Crystal & Functional & Work of separation [J m⁻²] & Shortest interfacial contact distance [angstrom] & Potential step due to the interface dipole [eV] \\
\hline
R$\bar{3}$m CuInO$_2$(11$\bar{2}$0)/R$\bar{3}$m SrCN$_2$(01$\bar{1}$2) junction & r²SCAN+rVV10 & 1.28 & 2.21 & 1.24 \\